Computed values

* Hf dissolved interstitially in amorphous silicon nitride SiN:H with 20% H, defect charge 0, ensemble average over cells: DFT (r2SCAN) (remark: not checked against measurements; the glass is a bond-switching model; a saddle is unconfirmed; a lower path may be missing; charge or spin leaves the guest in some cells; an electronic state is unsure; the glass settles at the lowest site, which raises the barrier) diffusion barrier for 10 Å of travel starting at the global-minimum site 6.43 eV
* interstitial Pb in OSG (SiCOH) (a quarter of bridging linkages CH2), defect charge 0, ensemble average over cells: HSE06 on r²SCAN geometries (remark: not checked against measurements; the glass is a bond-switching model; a lower path may be missing) diffusion barrier for 10 Å of travel starting at the global-minimum site 1.99 eV
* rhodium interstitial in amorphous TiO2, defect charge +1, ensemble average over cells: HSE06 on r²SCAN geometries (remark: not checked against measurements; a learned potential made the glass) diffusion barrier for 10 Å of travel starting at the global-minimum site 2.20 eV
* an extra Ir atom in amorphous Sc2O3, charge +1, mean over cells: r²SCAN+rVV10 on r²SCAN geometries (remark: not checked against measurements; a learned potential made the glass; a saddle is unconfirmed; a lower path may be missing) diffusion barrier for 10 Å of travel starting at the global-minimum site 3.62 eV